Crystal & Space group & Case & Functional & net magnetization [Bohr magnetons per atom] \\
\hline
Co2 Ni1 Si3 V3 & P3m1 & -0.8% uniaxial strain along [1-100] & PBE & 0.0 \\